Calculated properties

substitutional N on an O site near the amorphous HfO2/amorphous InGa3Zn2O8 interface (2.3 Å deep in a-InGa3Zn2O8, measured from interface 1) was studied in r2SCAN (remark: one site in one model; the glass itself may hold the carrier; includes a wider rearrangement of the stack; the same calculation in HSE06 missed its lab check), where its defect level (+1/0) above EV of a-InGa3Zn2O8 equals 1.21 eV and its defect level (0/-1) above EV of a-InGa3Zn2O8 equals 1.56 eV.

substitutional N on an O site near the amorphous Al2O3/amorphous InGa3Zn2O8 interface (3-coordinated site (all Al) in amorphous Al2O3, 0.7 Å away from interface 1) was studied in HISS (remark: one site in one model; includes a wider rearrangement of the stack; not converged with the cell's size; the same calculation in HSE06 missed its lab check), where its defect level (+1/0) above EV of a-InGa3Zn2O8 equals 2.48 eV.